DFT results

dissociation of adsorbed NH$_{3}$ into adsorbed NH$_{2}$ and H on C$_{6}$H$_{6}$-precovered Mo(110) (1.7 C$_{6}$H$_{6}$ per nm²), slab cell with a surface area of 1.75 nm² by harmonic transition-state theory on optB88-vdW//rev-vdW-DF2 (remark: the same calculation in rev-vdW-DF2 missed its lab check on clean surfaces' barriers) → log10 of the forward rate constant in s⁻¹ (200 °C) 6.5, log10 of the forward rate constant in s⁻¹ (300 °C) 7.5, log10 of the forward rate constant in s⁻¹ (400 °C) 8.2, log10 of the backward rate constant in s⁻¹ (300 °C, per site at unit coverages) -1.5
bond scission of adsorbed SiHCl$_{3}$ that gives SiHCl$_{2}$* and Cl* on ruthenium (0001) by harmonic transition-state theory on rev-vdW-DF2 (remark: this method missed its lab check on barriers; it probably has a faster way to split; the saddle is mainly another motion than the bond's breaking; further bonds break past the saddle) → log10 of the forward rate constant in s⁻¹ (200 °C) 10.6, log10 of the forward rate constant in s⁻¹ (300 °C) 11.0, log10 of the forward rate constant in s⁻¹ (400 °C) 11.2, log10 of the backward rate constant in s⁻¹ (300 °C, per site at unit coverages) -13.5, log10 of the reaction probability per collision from the gas (300 °C) -0.8